With PBEsol, we obtain for the neutral point defect V_Te in tetragonal Cu3SiTe4 (I-42m) (32-atom supercell, referenced to the pure elements) a defect formation energy of 2.40 eV.

With LAK, we obtain for the neutral point defect V_Al (site 1 of 3) in tetragonal AgAl6 (I4/mmm) (35-atom supercell, Ag-rich conditions) (remark: doubtful: it includes the strain energy of another functional's geometry) a defect formation energy of 0.90 eV.

Calculations on neutral antisite vanadium on the chromium sublattice in tetragonal TiV2Cr (P4/mmm) (32-atom supercell, referenced to the pure elements) with PBEsol yield a defect formation energy of 0.14 eV.

Calculations on a neutral Cu vacancy (next to 6 Ca and 3 Mg) in CaMgCu (P31m) (27-atom cell, from the pure elements) with r2SCAN yield a defect formation energy of 0.33 eV.

With optB86b-vdW, we obtain for the neutral point defect V_Ag in cubic SrPd4Ag (F-43m) (24-atom supercell, referenced to the pure elements) (remark: doubtful: it includes the strain energy of another functional's geometry) a defect formation energy of 0.96 eV.

Calculations on the neutral point defect C_i in rhombohedral LaZrN2 (R-3m) (28-atom supercell, referenced to the pure elements) with AM05 (remark: doubtful: it includes the strain energy of another functional's geometry) yield a defect formation energy of 3.37 eV.

Calculations on the neutral point defect H_i in triclinic AgCN4H4 (P-1) (40-atom supercell, referenced to the pure elements) with r2SCAN+D3(BJ) yield a defect formation energy of 1.08 eV.

Calculations on the neutral point defect V_Al (site 3 of 4) in trigonal WMoPtAl9 (P312) (36-atom supercell, referenced to the pure elements) with HSE06 (remark: doubtful: it includes the strain energy of another functional's geometry) yield a defect formation energy of 1.81 eV.